Simulation summary

LiTlInF6 in P312 by r²SCAN shifted to the HSE06 gap → refractive index at long wavelengths 1.93, electronic permittivity 3.72, refractive index at 589 nm 1.13, birefringence at long wavelengths 0.260, birefringence at 589 nm 0.659, onset of direct absorption at 1 per μm 1.50 eV
MnIO2 in R-3m by r²SCAN+U → reflectance (450 nm) 20 %, reflectance (550 nm) 48 %, reflectance (633 nm) 54 %, reflectance (650 nm) 55 %
HgAuBr4 in C2/c by r²SCAN+rVV10 → sizes of spin moments (with spin-orbit coupling, Au) 0.37 μB
BaCu2Ge2 in I4/mmm by r2SCAN → bulk modulus 68 GPa